[r²SCAN + harmonic transition-state theory] Ge dangling bond with three Ge back-bonds in the near-interface region of Ge(001) covered by GeO2, 0.9 Å into the Ge from interface 1, total charge 0, reaction: Ge-H → bare Ge + H on a nearby anion (remark: one path at one site in one model; only H's modes are counted; no tunnelling; not checked against measurements): kinetic isotope effect on the forward rate, hydrogen over deuterium (at 125 °C) = 2.3, kinetic isotope effect on the forward rate, hydrogen over deuterium (at 400 °C) = 1.8
[r²SCAN + harmonic transition-state theory] near-interface Si dangling bond with three C back-bonds at SiO2/4H-SiC(1-100), 0.2 Å into the 4H-SiC from interface 1, total charge 0, reaction: Si• + HF → Si-F + H (remark: one path at one site in one model; the released atom ends up bonded, not free; a higher saddle may be missing; only H's modes are counted, with one too many at the saddle; no tunnelling; not checked against measurements): kinetic isotope effect on the forward rate, hydrogen over deuterium (at 125 °C) = 1.1, kinetic isotope effect on the forward rate, hydrogen over deuterium (at 400 °C) = 1.1
[r²SCAN + harmonic transition-state theory] O-vacancy defect near the interface between Al2O3 and Ge(001), 2.5 Å into the amorphous Al2O3 from interface 1, the upper (001) face of Ge against Al2O3, total charge +1, reaction: H in the O vacancy → the vacancy + H on a nearby anion (remark: one path at one site in one model; more than one step, with one saddle converged; only H's modes are counted, with one too many at the saddle; no tunnelling; not checked against measurements): kinetic isotope effect on the forward rate, hydrogen over deuterium (at 125 °C) = 0.6, kinetic isotope effect on the forward rate, hydrogen over deuterium (at 400 °C) = 0.8, kinetic isotope effect on the reverse rate, hydrogen over deuterium (at 125 °C) = 1.5, kinetic isotope effect on the reverse rate, hydrogen over deuterium (at 400 °C) = 1.3